Simulation summary

According to r2SCAN, Cu<sub>3</sub>Ni<sub>4</sub>V (I4/mmm) has a ρλ along the worst axis of 12.4 ×10⁻¹⁶ Ω m².

At the r2SCAN level, Zr<sub>3</sub>Ba<sub>4</sub>O<sub>10</sub> (I4/mmm) shows a rigidity modulus of 77.0 GPa, a modulus of elasticity of 195 GPa, a Poisson ratio of 0.26, a crystal density of 6.10 g/cm³, a bulk modulus (K) of 138 GPa and an A^U of 0.20.

At the r2SCAN+rVV10 shifted to the HSE06 gap level, Sr5Sn2As6 (Pbam) shows a calculated absorption edge offset above E<sub>g</sub> of 0.23 eV, a lowest photon energy with direct absorption coefficient α<sub>dir</sub> ≥ 10 μm⁻¹ of 1.86 eV, a direct absorption coefficient at 589 nm of 16 per μm and a maximum theoretical PV efficiency for a 0.5-micrometer-thick absorber (direct absorption only) of 19.1 %.

According to r2SCAN+SOC, ZrBaN<sub>2</sub> (I-42d) has a spin-splitting energy ΔE (VB) of 0.00 meV and a conduction-band spin splitting Δ<sub>c</sub> of 14 meV.

According to r2SCAN, YHfRh2 (P4/mmm) has a hyperbolic bandwidth of 0.00 eV and an average interband dielectric loss factor ε″ over the 800–2500 nm band of 24.

At the r2SCAN+rVV10 shifted to the HSE06 gap level, BiPr<sub>3</sub>Rb<sub>4</sub>S<sub>8</sub> (R-3m) (remark: 4f levels left out) shows a lowest photon energy with direct absorption coefficient α<sub>dir</sub> ≥ 1 μm⁻¹ of 3.47 eV, a calculated absorption edge offset above E<sub>g</sub> of 0.37 eV, a lowest photon energy with direct absorption coefficient α<sub>dir</sub> ≥ 10 μm⁻¹ of 3.86 eV, a direct absorption coefficient at 589 nm of 0.00 per μm and a maximum theoretical PV efficiency for a 0.5-micrometer-thick absorber (direct absorption only) of 1.3 %.

According to r2SCAN, Y3Au4 (R-3) has a real part of the relative permittivity at 633 nm of -9.7 and an imaginary permittivity ε″ at 633 nm of 11.

According to r2SCAN, InMg<sub>4</sub>La<sub>15</sub> (P4/mmm) has a volume-normalized absorption cross section of a small nanosphere in water (400–700 nm) of 18 μm²/μm³ and a volume-normalized absorption cross section of a small nanosphere in water (700–1350 nm) of 3.6 μm²/μm³.